DFT results

We ran r2SCAN meta-GGA on a Zn atom (bonded to 4 O; 3.89 Å from the defect) at an O vacancy holding one H (charge +1; as H on metal; the missing O was bonded to 1 In and 2 Zn; nearest metals Zn at 1.8 Å, In at 2.0 Å, Zn at 3.0 Å, Zn at 3.1 Å and Ga at 3.1 Å) in amorphous mixed oxide of indium, gallium and zinc in the atomic proportions 1:1:4 (remark: such values missed their lab check; a learned potential made the glass) and found that its nuclear quadrupole coupling constant C_Q of ⁶⁷Zn is 21.8 MHz and its EFG asymmetry parameter η is 0.61.
We ran r2SCAN+rVV10 on wurtzite Al0.67Sc0.33N with Y on 8.33% of the cation sites ((0001) film at -3% biaxial strain, one quasi-random Al28Sc16Y4N48 cell) and found that its average effective coordination number of N is 3.7 and its average length of bonds to N is 1.948 Å.
When HfCl4 adsorbed on a full inhibitor layer of acetylacetone (enol) (bound by Hacac → C5H7O2* + ½ H2; 2.4 per nm²) on bare Pt(111) surface (1.67 nm² surface unit cell, gas-phase pressure of 10 Pa) is calculated with transition-state theory on rev-vdW-DF2//r2SCAN+rVV10 (remark: not checked against measurements; with estimated vibrations), the log10 θ_mol,eq (fractional, non-reactive) at 250 °C is -5.8.
When a vacant O site paired with Sn substituting for Hf in baddeleyite-type hafnium oxide (O site with Hf coordination number 3 and average bond distance 2.08 Å, supercell moment 0 μB for charge 0, 1 μB for charge -1) is calculated with DD-r2SCAN (remark: such barriers missed their lab check, and real ones can be far lower), the nonradiative electron capture barrier in the Marcus approximation, charge state 0 before capture is 0.03 eV.
When a hydroxyl's O at interstitial H (charge +1) in In2O3 (amorphous) is calculated with HSE06 on r2SCAN geometries (remark: such values missed their lab check; a learned potential made the glass; some sites aren't minima in HSE06; some sites include a lasting rearrangement of the glass), the average magnitude of C_Q = e²qQ/h for ¹⁷O across 16 sites is 5.31 MHz, the smallest absolute ¹⁷O NQCC (C_Q) of 16 oxygen sites is 2.82 MHz, the upper end of the range of ¹⁷O C_Q magnitudes across 16 sites is 6.74 MHz, the 1σ spread in the magnitude of C_Q(¹⁷O) across 16 sites is 0.96 MHz, the size of the quadrupole coupling C_Q of ¹⁷O (mean over the 4 sites where it's bonded to 2 In) is 5.45 MHz and the size of the quadrupole coupling C_Q of ¹⁷O (mean over the 11 sites where it's bonded to 3 In) is 5.31 MHz.
When the gas-phase reaction Hf(NHEt)(NMe2)3 → Hf(NH2)(NMe2)3 + C2H4 is calculated with ωB97M-V//PBE0-D3(BJ) (remark: not checked against measurements), the reaction enthalpy ΔH_r at T = 298 K is 65.0 kJ/mol, the free energy change ΔG for the reaction at 298 K, 1 bar is 15 kJ/mol, the free energy change ΔG for the reaction at 500 K, 1 bar is -22 kJ/mol and the free energy change ΔG for the reaction at 700 K, 1 bar is -59 kJ/mol.
When a free-standing 0.32 nm thick (11-20) film of Pd2Si [P-62m] (5 atomic layers, unlike faces with the top one Pd-terminated and cut 0.44 Å above the next Pd layer, 300 K, current along [0001]) is calculated with PBEsol + non-self-consistent spin-orbit coupling on rescaled r2SCAN geometries (remark: not checked against measurements), the ballistic conductance per unit width is 2.03 G₀/nm, the area-specific ballistic conductance G_bal/A is 0.490 ×10¹⁵ S/m², the ballistic conductance per unit area relative to bulk is 1.03 and the conductivity relative to bulk at the same constant relaxation time is 0.561.
We ran DFT-LDA on rock salt AlN with Mg on 25% of the cation sites and Si on 25% of the cation sites (stress-free, one quasi-random Al24Mg12Si12N48 cell) (remark: the same calculation in r2SCAN+rVV10 missed its lab check) and found that its energy difference from the wurtzite phase, E − E_wurtzite is 218.7 meV per formula unit.
When adsorption system of CF3COOH on hydroxylated Al2O3(0001) (α phase), 15.3 bridging OH nm^-2 (adsorbed without dissociation, 0.73/nm²) is calculated with HSE06-D3//r2SCAN+rVV10 (remark: not checked against measurements; partly dissociated, with a bond stretched by over 18%), the binding energy to the surface (negative if bound) is -1.16 eV.
We ran r2SCAN with HSE06 band edges + a hydrogenic model with r2SCAN's band mass on Ta on Ti's site in cubic SrTiO3 [Pm-3m] (in the growth that favours it most, with chemical potentials relative to the elements of 0 eV for Ta and -0.94 eV for Ti) (remark: not checked against measurements) and found that its formation energy at the VBM for charge state 0 is -0.04 eV.
When the etch step (*Si)2(*SiH)Si(OH) + H2O(g) + H2O(g) → (*Si)2Si(OH)2 + *SiH2 + H2O(g) (H2O breaking the Si-Si dimer bond, with a second H2O as the proton's relay) on Si(100)-(2×1) passivated with one H per dimer atom (two per dimer) (1.18 nm² surface cell) is calculated with r2SCAN+rVV10, the product-state length of the new Si-O bond is 1.65 Å and the product-state length of the new Si-H bond is 1.48 Å.
When CH2CHCHCO adsorbed on the Ru (0001) facet is calculated with rev-vdW-DF2, the shortest C–Ru bond length between adsorbate and surface is 2.07 Å, the shortest O–Ru bond length between adsorbate and surface is 2.07 Å, the longest C-H bond length in the adsorbate is 1.10 Å, the largest C-C bond length inside the adsorbate is 1.46 Å and the C–O bond length in the adsorbate is 1.31 Å.